According to an optimally tuned hybrid (PBE-based, with a spin-orbit correction), AlBLi<sub>2</sub>Te<sub>4</sub> [#82] has a min. direct gap minus E<sub>g</sub> (optimally tuned hybrid DFT) of 0.12 eV.
At the an optimally tuned hybrid (PBE-based, with a spin-orbit correction) level, barium gold oxide (BaAu<sub>2</sub>O<sub>2</sub>) [#141] shows a min. direct gap minus E<sub>g</sub> (optimally tuned hybrid DFT) of 0.00 eV.